Simulation summary

Within GGA-PBEsol, indium gallium phosphide (InGa2P3) (Cmc21) is found to have a computed min. direct gap of 1.131 eV.

Within HSE06, strontium vanadium oxide (SrV2O6) (C2/m) (using the CaV2O6 cell parameters) is found to have a computed min. direct gap of 4.573 eV.